First-principles data

We ran r2SCAN ΔSCF on r2SCAN+rVV10 geometries on a surface Mg atom (bonded to H and 5 O; 0.1 Å above the adsorbate-free surface's top heavy atom; one of 3 alike) beside reacted trisilylamine (rearranged) on MgO(100) (clean surface) (coverage 0.71 per nm²) (remark: its lab check passed, but had no case like this; its calibration, in a metal, may not carry over; other products may be lower) and found that its Mg 2p3/2 BE (vs. E$_{vac}$ of the adsorbate-free surface, one-point calibration to experiment) is 53.56 eV.